C4H4I2ZnN2 (Imma) | optB88-vdW | directionally averaged hole effective mass (harmonic mean): 0.683 m_0
SnCuU (P63/mmc), +3% isotropic strain within the (0001) plane | AM05 | net spin moment: 0.84 μ_B/atom
Li2MgSiS4 (I-42m) | PBEsol | volume per atom: 19.7 Å³/atom
NbSn3Se8 (P-3m1) | r2SCAN+rVV10 | near-Fermi-level density of states (DOS, window half-width ≈ 0.4 eV): 0.213 states/eV per atom
Pb2CaSrS4 (Imma) | r2SCAN0 | calculated Eg: 3.73 eV
2H-WTe2, at p = 2 GPa | LAK | onset energy of strong light absorption (abs. coeff. 10/μm): 1.538 eV | reflectance R at λ = 589 nm: 41.15 % | index of refraction n for 589 nm light: 4.304 | Im(ñ) at 589 nm: 1.058 | index of refraction n for 193 nm light: 1.567 | Im(ñ) at 193 nm: 2.358
CdLi4N2 (C2/m) | r2SCAN (remark: doubtful) | CBM effective mass: 0.61 m_0
CdZn2Te3 (P3m1) | LDA | volume per atom: 29.6 Å³/atom
BaAl2TiO6 (R3), R3 order with 33% unlike pairs | MACE-MPA-0 (machine-learned potential) | volume per atom: 14.5 Å³/atom
NiPt2Mg (P4/mmm), spin-restricted | mBEEF | near-Fermi-level density of states (DOS, window half-width ≈ 0.4 eV): 0.877 states/eV per atom
Cr3Ge (Fm-3m), ε_biax = +1% in the (111) plane, all other strains zero | PBEsol | near-Fermi-level density of states (DOS, window half-width ≈ 0.2 eV): 0.880 states/eV per atom | avg. Fermi velocity vF: 2.159 10⁵ m/s | spin polarization near the Fermi level: -54.71 % | maximum local spin moment: 1.475 μ_B | MAE (positive for easy axis): 0.001 meV atom⁻¹ | MCA energy density (+ easy axis, − easy plane): 0.013 MJ/m³
Co3Al2Si (P4/mmm), spins alternating (110) planes | mBEEF (remark: doubtful: it includes the strain energy of another functional's geometry) | relative energy (reference: run with ferromagnetic initial moments): 66.10 meV per Co atom
Ti6CuTe2 (P-62m) | r2SCAN | volume per atom: 17.6 Å³/atom
UCo4Pb (F-43m) | r2SCAN | volume per atom: 14.0 Å³/atom
AlGaIn2O6 (Cm), +1% isotropic strain within the (010) plane | r2SCAN | elastic strain energy: 1.826 meV atom⁻¹ | mean in-plane normal stress in the tension-positive convention: 2.857 GPa
MnTe (F-43m), -0.75% biaxial strain in the (111) plane | MS-PBEl | net spin moment: 2.50 μ_B/atom